1. Sn4CaTe5 (space group I4/mmm): r²SCAN+rVV10 density 5.97 g/cm³, energy above competing phases 10 meV/atom, cohesive energy 3.43 eV/atom
2. Pd9TiLa2 (space group P4/mmm): r2SCAN density 10.30 g/cm³, energy above competing phases 21 meV/atom, cohesive energy 4.87 eV/atom, states at Fermi level 0.26 per eV per atom